DFT results

According to LAK, rock-salt SrSe [Fm-3m] has a heat of formation of -2.3 eV per atom. In the lab, it shows a formation enthalpy of -406 kJ/mol (298.15 K).
At the r2SCAN+U level, O'3-NaNiO2 [C2/m] shows a heat of formation of -1.4 eV per atom.